Computed values

| Compound | Symmetry | Method | Ionization potential (IP) [eV] |
|---|---|---|---|
| (010)-oriented monoclinic Pb₂PtSn₃O₁₂ surface | P2/c, #13 | r2SCAN+rVV10 | 6.7 |